ZnYSn2 in P4/mmm; MACE-MPA-0 (machine-learned potential); Hill shear modulus: 27.31 GPa; polycrystalline Young's modulus (Hill): 71.10 GPa; elastic tensor component C11: 82.25 GPa; elastic tensor component C12: 46.44 GPa; elastic tensor component C13: 47.33 GPa; elastic tensor component C33: 91.74 GPa
V3CN2 in Amm2, orthorhombic; MACE-MPA-0 (machine-learned potential); Hill shear modulus: 77.36 GPa; polycrystalline Young's modulus (Hill): 210.6 GPa; Voigt-Reuss-Hill Poisson ratio ν_VRH: 0.361; aggregate compressional wave velocity VP: 7.993 km s⁻¹; transverse sound velocity vt of the polycrystalline aggregate: 3.729 km s⁻¹; θD from elastic constants: 588.3 K
Hg6SSe2Te3 in Pm, monoclinic; MACE-MPA-0 (machine-learned potential); Hill shear modulus: 13.73 GPa; polycrystalline Young's modulus (Hill): 36.70 GPa; Voigt-Reuss-Hill Poisson ratio ν_VRH: 0.337; aggregate compressional wave velocity VP: 2.749 km s⁻¹; transverse sound velocity vt of the polycrystalline aggregate: 1.365 km s⁻¹; θD from elastic constants: 141.7 K
ZnSr4 in Pm-3m, cubic; PBEsol; Hill shear modulus: 4.75 GPa; polycrystalline Young's modulus (Hill): 12.95 GPa; elastic tensor component C11: 22.16 GPa; elastic tensor component C12: 12.53 GPa; elastic tensor component C44: 4.70 GPa; direction-averaged Drude plasma frequency: 2.355 eV
PdNiCo in Imm2, orthorhombic; MACE-MPA-0 (machine-learned potential); Hill shear modulus: 79.08 GPa; polycrystalline Young's modulus (Hill): 207.0 GPa; Voigt-Reuss-Hill Poisson ratio ν_VRH: 0.309; aggregate compressional wave velocity VP: 5.399 km s⁻¹; transverse sound velocity vt of the polycrystalline aggregate: 2.839 km s⁻¹; θD from elastic constants: 405.8 K
ordered HgTe0.75S0.25 in P-43m, cubic; SOGGA11; Hill shear modulus: 13.30 GPa; polycrystalline Young's modulus (Hill): 34.57 GPa; frequency of the highest optical mode at Γ in the computed cell: 180.7 cm-1; energy of mixing ΔE_mix (reference states: HgTe and HgS, both in space group F-43m): 20.43 meV/atom; Voigt-Reuss-Hill Poisson ratio ν_VRH: 0.299; aggregate compressional wave velocity VP: 2.579 km s⁻¹
chalcopyrite CuGaSe2 in I-42d; PBEsol; Hill shear modulus: 30.73 GPa; polycrystalline Young's modulus (Hill): 80.51 GPa; elastic tensor component C11: 96.46 GPa; elastic tensor component C12: 58.01 GPa; elastic tensor component C13: 57.89 GPa; elastic tensor component C33: 95.61 GPa
ordered Cd0.25Hg0.75S0.25Se0.25Te0.5 in Cm, monoclinic; Stillinger-Weber (force field); Hill shear modulus: 18.45 GPa; polycrystalline Young's modulus (Hill): 49.13 GPa; frequency of the highest optical mode at Γ in the computed cell: 327.1 cm-1; energy of mixing ΔE_mix (reference states: Cd4SSeTe2 and Hg4SSeTe2, both in space group P-42m): -0.551 meV/atom; Voigt-Reuss-Hill Poisson ratio ν_VRH: 0.332; aggregate compressional wave velocity VP: 3.127 km s⁻¹
CdCuAgGeSe2S2 in C2, monoclinic; PBEsol; Hill shear modulus: 20.74 GPa; polycrystalline Young's modulus (Hill): 56.36 GPa; frequency of the highest optical mode at Γ in the computed cell: 335.5 cm-1; energy of mixing ΔE_mix (reference states: AgCuCdGeSe4 and AgCuCdGeS4, both in space group I-4): 5.245 meV/atom; Voigt-Reuss-Hill Poisson ratio ν_VRH: 0.358; aggregate compressional wave velocity VP: 4.182 km s⁻¹
CdSr2O3 in Immm, orthorhombic; PBEsol; Hill shear modulus: 44.79 GPa; polycrystalline Young's modulus (Hill): 117.6 GPa; Voigt-Reuss-Hill Poisson ratio ν_VRH: 0.312; aggregate compressional wave velocity VP: 5.212 km s⁻¹; transverse sound velocity vt of the polycrystalline aggregate: 2.724 km s⁻¹
AlCuYCa in F-43m, cubic; PET-OMat-S (machine-learned potential); Hill shear modulus: 25.88 GPa; polycrystalline Young's modulus (Hill): 66.74 GPa; elastic tensor component C11: 70.82 GPa; elastic tensor component C12: 43.80 GPa; elastic tensor component C44: 39.92 GPa; Voigt-Reuss-Hill Poisson ratio ν_VRH: 0.289
Lu2Si2Se7 in C2/m, monoclinic; MACE-MPA-0 (machine-learned potential); Hill shear modulus: 19.95 GPa; polycrystalline Young's modulus (Hill): 52.23 GPa; Voigt-Reuss-Hill Poisson ratio ν_VRH: 0.309; aggregate compressional wave velocity VP: 3.769 km s⁻¹; transverse sound velocity vt of the polycrystalline aggregate: 1.981 km s⁻¹; θD from elastic constants: 216.0 K
ordered InSn0.5Ge0.5Te2 in P2/m, monoclinic; MACE-MPA-0 (machine-learned potential); Hill shear modulus: 17.59 GPa; polycrystalline Young's modulus (Hill): 46.02 GPa; Voigt-Reuss-Hill Poisson ratio ν_VRH: 0.308; aggregate compressional wave velocity VP: 3.162 km s⁻¹; transverse sound velocity vt of the polycrystalline aggregate: 1.665 km s⁻¹; θD from elastic constants: 177.5 K
CuNiGe4 in R-3m; SevenNet-l3i5 (machine-learned potential); Hill shear modulus: 9.96 GPa; polycrystalline Young's modulus (Hill): 28.78 GPa; elastic tensor component C11: 97.52 GPa; elastic tensor component C12: 80.10 GPa; elastic tensor component C13: 81.50 GPa; elastic tensor component C33: 101.2 GPa
Cu2GeS3 in Cmc21; PET-MAD-S 1.6 (machine-learned potential); Hill shear modulus: 33.09 GPa; polycrystalline Young's modulus (Hill): 86.95 GPa; Voigt-Reuss-Hill Poisson ratio ν_VRH: 0.314; aggregate compressional wave velocity VP: 5.220 km s⁻¹; transverse sound velocity vt of the polycrystalline aggregate: 2.719 km s⁻¹; θD from elastic constants: 343.8 K; vs experimental value: Cu2GeS3 (Cc): Debye temperature 254 K (300 K); Cu2GeS3 (high-temperature cubic, F-43m): longitudinal speed of sound 5.66 km/s (polycrystal, ultrasonic)
half-Heusler BiRhTi; PET-OMAD-S (machine-learned potential); Hill shear modulus: 45.79 GPa; polycrystalline Young's modulus (Hill): 123.2 GPa; elastic tensor component C11: 199.5 GPa; elastic tensor component C12: 99.84 GPa; elastic tensor component C44: 43.29 GPa; Voigt-Reuss-Hill Poisson ratio ν_VRH: 0.346